{"compound": "rock-salt TiN", "space_group": "Fm-3m", "method": "revTPSS", "remark": "the same as without the splitting, since it is a metal in revTPSS", "highest Γ-point phonon frequency including LO-TO splitting [cm^-1]": 545}
{"compound": "Sn4As3", "space_group": "R-3m", "method": "rev-vdW-DF2", "remark": "the same as without the splitting, since it is a metal in rev-vdW-DF2", "highest Γ-point phonon frequency including LO-TO splitting [cm^-1]": 164}